{"formula": "H-terminated Si0.5Ge0.5(100)-(2×1) (one H per dimer atom)", "case": "recoil ejection of GeH from the surface, kick along the outward normal to the group GeH as a whole, which has 1 Ge-Ge and 2 Ge-Si bonds to the surface and whose Ge lies 1.46 Å below the highest atom, 1.22 nm² cell at 0 K, one trajectory after a recoil of 9.53 eV", "xc": "r2SCAN molecular dynamics", "kinetic energy of the GeH along the normal (at 10.32 fs) [eV]": 8.67, "kinetic energy of the GeH along the normal (at 21.69 fs) [eV]": 6.73, "kinetic energy of the GeH along the normal (at 35.46 fs) [eV]": 4.57, "kinetic energy of the GeH along the normal (at 50.18 fs) [eV]": 3.43, "kinetic energy of the GeH along the normal (at 68.05 fs) [eV]": 2.56, "kinetic energy of the GeH along the normal (at 88.24 fs) [eV]": 1.92}